Compound  Space group  System  Method  Result
In3Se4  R-3m  -  vdW-DF3-opt2  mass per unit volume 6.19 g/cm3; E_compound − E_competing phases -15 meV atom⁻¹; electronic density of states at the Fermi level N(EF) 0.16 per eV per atom
β-digallium triselenide  Cc  (010) surface  band alignment in G0W0 (on r2SCAN's bands)  ionisation energy of the most stable surface (G₀W₀) 6.49 eV; electron affinity χ of the lowest-energy surface from G_0W_0 4.00 eV
BaCu8P4  I4/m  -  r2SCAN  relative area of the {001} form in the equilibrium morphology 0.8 %
Ag2BeSiO4  I-4  (100) surface  r2SCAN  surface energy 0.89 J/m^2